DFT results

compound & symmetry & system & theory & remark & substitution energy [eV] \\
\hline
Al2O3 & R3m & Si substituting for Al (5-fold site), 1 in 14 & DFT-PBE & - & 4.08 \\
TiNb2Mo4 & Cm & Nb-site Sn (14-fold site), 1-in-8 replacement & r2SCAN+SOC & doubtful: it includes the strain energy of another functional's geometry & -0.26 \\